PBE run on Mg7SeTe6 [R-3m, no. 166], neutral Mg-site vacancy (V_{Mg}) (site 4 of 4), 42-atom cell, chemical potentials of the pure elements (remark: doubtful) finished: formation energy = 2.6 eV